Computed values

Within r²SCAN, the (10-10) surface of Sc3NiAl3Si2 [P-62m] (5.7 Å film) is found to have a surface energy of 1.50 J m⁻².